Computed values

Within DFT (r2SCAN), substitutional vanadium on the Ta site (site 1 of 2) in Hf3Ta2NbC6 (hafnium tantalum niobium carbide) in P3m1 (1/6 substitution) is found to have a lattice constant a of 3.209 Å, a lattice constant c of 15.72 Å, a mean distance from the doped site to its 6 nearest neighbours of 2.226 Å and a change in volume per atom of -0.820 %.
AlPS4 in C2/m was studied in r²SCAN+D4, where its electron effective mass equals 0.61 electron masses.
Substitutional Al on the Sn site (site 4 of 4) in intermetallic Au2InSn3 in P-6m2 (1/18 substitution) was studied in DFT-PBEsol (remark: doubtful), where its density of states within about 0.4 eV of the Fermi level equals 0.455 states/eV per atom.
A neutral Sb vacancy in In4N2AsSb in Pmm2 (32-atom cell) was studied in hybrid DFT (HSE06), where its density of states within about 0.4 eV of the Fermi level equals 0.169 states/eV per atom.
The (110) surface of Mg5HfAg4 in P4/mmm (8.9 Å film) was studied in DFT-PBEsol, where its density of states within about 0.2 eV of the Fermi level equals 0.554 states/eV per atom.
the (101) intermetallic V8Ru surface in I4/mmm (5.6 Å thick layer) was studied in r²SCAN+SOC, where its density of states within about 0.2 eV of the Fermi level equals 1.314 states/eV per atom.
the (311) L12 Pt3Ag surface (7.1 Å thick layer) was studied in HSEsol (remark: doubtful: it includes the strain energy of another functional's geometry), where its surface energy equals 2.01 J/m².
Substitutional Sn on the Ni site in spinel Ni2GeO4 (25% Sn doping) was studied in MGGAC (remark: doubtful: the moment doesn't fit the electron count, so bands are partly filled on this k-mesh), where its calculated widest gap near the Fermi level equals 0.542 eV and its calculated gap between filled and empty levels equals 0.000 eV.